Calculated properties

oxygen vacancy with incorporated selenium near the interface of amorphous SiO2 on amorphous InGaZnO4, model 2, 1.2 Å from interface 1 on the amorphous InGaZnO4 side by r2SCAN (remark: one site in one model; a metastable level in HSE06; the glass itself may hold the carrier; includes a wider rearrangement of the stack; its depth differs with its charge; the same calculation in HSE06 missed its lab check) => thermodynamic charge-state transition energy (+2/+1) measured from the valence band top of amorphous InGaZnO4 1.11 eV
H-decorated O vacancy near the interface of amorphous Al2O3 on amorphous InGaZnO4, 0.4 Å from interface 2 on the amorphous Al2O3 side by TASK (remark: one site in one model; the passivant doesn't stay bonded at the defect; includes a wider rearrangement of the stack; an unsure charge correction; the same calculation in HSE06 missed its lab check) => thermodynamic charge-state transition energy (+3/+1) measured from the valence band top of amorphous InGaZnO4 2.36 eV
O_i near the a-HfO2/a-InGaZnO4 interface, inside the amorphous HfO2 film, 3.9 Å off interface 1, +2 state bonded to 3 hafnium and 1 oxygen, -2 state bonded to 3 hafnium by HSE06 (remark: one site in one model; the glass itself may hold the carrier; includes a wider rearrangement of the stack; the defect moves or rebonds away from this site; not converged with the cell's size; its depth differs with its charge; this method missed its lab check) => thermodynamic charge-state transition energy (+1/-2) measured from the valence band top of amorphous InGaZnO4 1.85 eV, separation between the amorphous InGaZnO4 conduction-band edge and the +1/-2 trap level, EC − Et 0.78 eV, thermodynamic charge-state transition energy (+1/-2) measured from the valence band top of amorphous HfO2 1.48 eV, separation between the amorphous HfO2 conduction-band edge and the +1/-2 trap level, EC − Et 4.07 eV